Simulation summary

[DD-r²SCANH with spin-orbit coupling] Sr₂GaTaO₆ (strontium gallium tantalate) [No. 87]: calculated band gap = 6.60 eV
[DFT (r2SCAN)] CoSc₂P [No. 38]: calculated band gap = 0.00 eV
[r²SCAN+rVV10] KAlMo₂O₈ (potassium aluminum molybdate) [No. 164]: calculated band gap = 4.32 eV
[GW (G₀W₀@r²SCAN)] ordered CdTe₀.₈S₀.₂ [No. 160], start: r²SCAN: calculated band gap = 1.35 eV
[hybrid DFT (HSE06)] ordered ZnTe₀.₅S₀.₅ [No. 122]: calculated band gap = 2.51 eV; vs experiment: ZnTe0.5S0.5 (alloy): band gap 2.36 eV
[hybrid DFT (HSE06)] NaGdGeO4 [Pnma]: calculated band gap = 5.45 eV
[an optimally tuned hybrid with spin-orbit coupling] GaLuO₃ [No. 185]: calculated band gap = 5.51 eV
[DFT (r2SCAN)] GaCrB₂O₆ [No. 148]: calculated band gap = 3.20 eV
[DD-RSH-CAM with spin-orbit coupling] ordered In₁.₅Ga₀.₅O₃ [No. 148]: calculated band gap = 4.09 eV
[r²SCAN+U] V₃CaO₈ [No. 11]: calculated band gap = 1.30 eV
[r²SCAN+U] W₂Gd₂O₉ [No. 14]: calculated band gap = 3.76 eV
[DD-RSH-CAM with spin-orbit coupling] BeAg₂GeSe₄ [No. 82]: calculated band gap = 2.01 eV